DFT results

We ran PBEsol on HSE06 geometries on a carbon substitutional on oxygen neighboring lithium at an interstitial site in monoclinic HfO2 [P2_1/c] (charge 0, spin 1/2, on the O site with 4 Hf at a mean 2.20 Å, about C1 symmetry, nucleus: Hf with 6 O at 2.03 to 2.25 Å and 1 C at 2.31 Å, 2.31 Å from the atom with the most spin) and found that its atomic spin population (Voronoi partitioning) is 0.087 electrons.

We ran PBEsol on HSE06 geometries on a copper substitutional on silicon in 3C-CSi [F-43m] (3C polytype, charge -1, spin 1, about C3v symmetry, nucleus: Cu with 4 C at 1.99 to 2.02 Å, part of the defect and with the most spin) and found that its atomic spin population (Voronoi partitioning) is 0.492 electrons.

We ran r²SCAN on HSE06 geometries on a fluorine substitutional on oxygen neighboring an yttrium substitutional on hafnium in hafnon (HfO4Si) (charge +1, spin 1/2, about Cs symmetry, nucleus: O with 1 Si at 1.60 Å and 2 Hf at 2.14 to 2.30 Å, 2.66 Å from the atom with the most spin, mean of 2 alike) and found that its atomic spin population (Voronoi partitioning) is 0.063 electrons.

We ran r²SCAN on HSE06 geometries on Hf on La's site next to a vacancy of La in hexagonal La2O3 [P-3m1] (charge -3, spin 1/2, about C1 symmetry, nucleus: La with 7 O at 2.32 to 2.76 Å, 3.86 Å from the atom with the most spin) (remark: not fully relaxed; probably depends on the cell's size) and found that its atomic spin population (Voronoi partitioning) is 0.007 electrons.

We ran PBEsol on HSE06 geometries on a silicon substitutional on hafnium neighboring a tungsten substitutional on hafnium in ordered Hf0.5Zr0.5O2 [Pc] (polar orthorhombic phase, Hf and Zr in alternate (001) planes, charge 0, spin 1, about C1 symmetry, nucleus: W with 7 O at 1.97 to 2.37 Å, part of the defect and with the most spin) and found that its atomic spin population (Voronoi partitioning) is 1.339 electrons.

We ran r²SCAN on HSE06 geometries on N on O's site next to Y on Zr's site in monoclinic ZrO2 [P21/c] (charge -1, spin 1/2, on the O site with 4 Zr at a mean 2.21 Å, about C1 symmetry, nucleus: Y with 6 O at 2.15 to 2.34 Å and 1 N at 2.46 Å, part of the defect, 2.46 Å from the atom with the most spin) (remark: this charge is never the stable one) and found that its atomic spin population (Voronoi partitioning) is 0.030 electrons.

We ran PBEsol on HSE06 geometries on a magnesium substitutional on silicon neighboring copper at an interstitial site in alpha-quartz O2Si (charge +2, spin 3/2, about C1 symmetry, nucleus: Si with 4 O at 1.59 to 1.68 Å, 1.68 Å from the atom with the most spin) and found that its atomic spin population (Voronoi partitioning) is -0.012 electrons.

When a magnesium substitutional on silicon neighboring a titanium substitutional on silicon in beta-N4Si3 (charge -1, spin 1/2, about C1 symmetry, nucleus: Si with 4 N at 1.73 to 1.74 Å, 3.33 Å from the atom with the most spin) is calculated with r²SCAN on HSE06 geometries, the atomic spin population (Voronoi partitioning) is 0.000 electrons.

We ran r²SCAN on HSE06 geometries on a silver substitutional on silicon in zinc-blende Si0.5Ge0.5 (an ordered alloy, charge -1, spin 1, about C3v symmetry, nucleus: Si with 4 Ge at 2.37 to 2.41 Å, 3.9 Å from the atom with the most spin, mean of 3 alike) (remark: the ground state is unsure) and found that its atomic spin population (Voronoi partitioning) is 0.016 electrons.

When a manganese substitutional on tin in rutile O2Sn [P4_2/mnm] (charge +1, spin 2, about C2v symmetry, nucleus: Mn with 6 O at 1.85 to 2.05 Å, part of the defect and with the most spin) is calculated with r²SCAN on HSE06 geometries, the atomic spin population (Voronoi partitioning) is 2.823 electrons.

When a substitutional sulfur dopant neighboring a substitutional sulfur dopant in diamond cubic Si (charge +1, spin 1/2, about D3d symmetry, nucleus: Si with 4 Si at 2.35 to 2.37 Å, 3.8 Å from the atom with the most spin, mean of 12 alike) is calculated with r²SCAN on HSE06 geometries (remark: probably depends on the cell's size; sensitive to the k-mesh), the atomic spin population (Voronoi partitioning) is 0.009 electrons.

We ran HSE06 hybrid DFT on ruthenium at an interstitial site in alpha-Al2O3 (charge +1, spin 1/2, about Ci symmetry, nucleus: Ru with 6 O at 2.08 to 2.23 Å and 2 Al at 2.23 to 2.24 Å, part of the defect and with the most spin) and found that its atomic spin population (Voronoi partitioning) is 0.767 electrons, its local s-channel spin population (PAW-sphere projection) is 0.006 electrons, its p-orbital spin population in the atom's PAW sphere is -0.001 electrons and its integrated d spin density inside the atomic PAW sphere is 0.755 electrons.

When Mg on Ga's site next to a vacancy of P in zinc-blende GaP [F-43m] (charge -1, spin 1/2, about Cs symmetry, nucleus: Ga with 4 P at 2.35 to 2.36 Å, 3.95 Å from the atom with the most spin, mean of 2 alike) is calculated with DD-PBE0 on HSE06 geometries, the atomic spin population (Voronoi partitioning) is 0.025 electrons.

We ran r²SCAN on HSE06 geometries on a carbon substitutional on nitrogen neighboring a gallium substitutional on aluminum in wurtzite AlN (charge +1, spin 1, about C1 symmetry, nucleus: C with 3 Al at 1.98 to 2.15 Å and 1 Ga at 2.00 Å, part of the defect and with the most spin) and found that its atomic spin population (Voronoi partitioning) is 1.162 electrons.

When a substitutional carbon dopant neighboring a substitutional nitrogen dopant in diamond-cubic Ge [Fd-3m] (at the measured lattice, charge 0, spin 1/2, about C3v symmetry, nucleus: Ge with 1 C at 1.99 Å and 3 Ge at 2.47 to 2.50 Å, 1.99 Å from the atom with the most spin, mean of 3 alike) is calculated with PBEsol on HSE06 geometries, the atomic spin population (Voronoi partitioning) is 0.004 electrons.

When a cadmium substitutional on gallium neighboring an iron substitutional on gallium in hexagonal GaN (charge -1, spin 5/2, about Cs symmetry, nucleus: Fe with 4 N at 1.90 to 1.99 Å, part of the defect and with the most spin) is calculated with HSE06 hybrid DFT, the atomic spin population (Voronoi partitioning) is 4.114 electrons, the local s-channel spin population (PAW-sphere projection) is 0.017 electrons, the p-orbital spin population in the atom's PAW sphere is 0.090 electrons and the integrated d spin density inside the atomic PAW sphere is 3.917 electrons.

We ran r²SCAN on HSE06 geometries on a magnesium substitutional on zinc neighboring a tungsten substitutional on indium in indium gallium zinc oxide (InGaZnO4) [P2/m] (Ga and Zn ordered in rows, charge +2, spin 1/2, on the In site with 6 O at a mean 2.19 Å, about C1 symmetry, nucleus: W with 6 O at 1.92 to 2.04 Å, part of the defect and with the most spin) (remark: sensitive to the k-mesh) and found that its atomic spin population (Voronoi partitioning) is 0.737 electrons.

We ran PBEsol on HSE06 geometries on Zn on In's site next to interstitial F in bixbyite In2O3 [Ia-3] (charge -1, spin 1/2, on the In site with 6 O at a mean 2.18 Å, about C1 symmetry, nucleus: F with 2 In at 2.13 to 2.15 Å and 1 O at 2.34 Å, part of the defect, 2.34 Å from the atom with the most spin) and found that its atomic spin population (Voronoi partitioning) is 0.071 electrons.

When a selenium substitutional on phosphorus neighboring a vacant phosphorus site in zinc-blende InP [F-43m] (charge +1, spin 1/2, about C1 symmetry, nucleus: In with 2 P at 2.62 to 2.70 Å, 1 Se at 3.10 Å and 2 In at 3.14 to 3.29 Å, 3.14 Å from the atom with the most spin) is calculated with DD-PBE0 on HSE06 geometries (remark: this charge is never the stable one), the atomic spin population (Voronoi partitioning) is 0.132 electrons.

When a ruthenium substitutional on titanium in rutile O2Ti [P4_2/mnm] (charge +2, spin 1, about C2 symmetry, nucleus: Ru with 6 O at 1.80 to 2.07 Å, part of the defect and with the most spin) is calculated with HSE06 hybrid DFT, the atomic spin population (Voronoi partitioning) is 1.385 electrons, the local s-channel spin population (PAW-sphere projection) is 0.005 electrons, the p-orbital spin population in the atom's PAW sphere is 0.003 electrons, the integrated d spin density inside the atomic PAW sphere is 1.377 electrons and the f-electron spin density integrated over the atomic PAW sphere is 0.001 electrons.

We ran HSE06 hybrid DFT on a magnesium substitutional on boron neighboring a vacant nitrogen site in BN [F-43m] (charge +1, spin 1/2, about C3v symmetry, nucleus: B with 4 N at 1.55 to 1.57 Å, 2.58 Å from the atom with the most spin, mean of 3 alike) and found that its atomic spin population (Voronoi partitioning) is 0.003 electrons, its local s-channel spin population (PAW-sphere projection) is 0.001 electrons and its p-orbital spin population in the atom's PAW sphere is 0.002 electrons.

We ran DD-PBE0 on HSE06 geometries on Au on Ga's site in zinc-blende GaAs [F-43m] (charge 0, spin 1, about C3v symmetry, nucleus: As with 3 Ga at 2.43 to 2.46 Å and 1 Au at 2.53 Å, 2.53 Å from the atom with the most spin, mean of 3 alike) (remark: the ground state is unsure; sensitive to the k-mesh) and found that its atomic spin population (Voronoi partitioning) is 0.231 electrons.

We ran DD-PBE0 on HSE06 geometries on a fluorine substitutional on oxygen neighboring a lithium substitutional on gallium in beta-Ga2O3 [C2/m] (charge +1, spin 1, on the Ga site with 4 O at a mean 1.84 Å and the O site with 3 Ga at a mean 1.91 Å, about Cs symmetry, nucleus: Ga with 4 O at 1.83 to 1.86 Å, 3.27 Å from the atom with the most spin) and found that its atomic spin population (Voronoi partitioning) is -0.004 electrons.